formula, symmetry, case, theory, remark, result
As2Se3, R-3m, -, PBE+D3(BJ), without LO-TO splitting, highest zone-center phonon 251 cm-1
hexagonal GeSb2Te4, R-3m, -, r²SCAN+rVV10, -, calculated band gap 0.00 eV
SnGeO4, Pnc2, +3% biaxial strain in the (001) plane, PBE0@PBE, -, calculated band gap 3.20 eV
fergusonite LaNbO4, -, -1.5% biaxial strain in the (001) plane, CHGNet 0.3.0 (machine-learned potential), -, "energy relative to the unstrained cell 1.793 meV/atom; mean in-plane stress, positive in tension -1.344 GPa"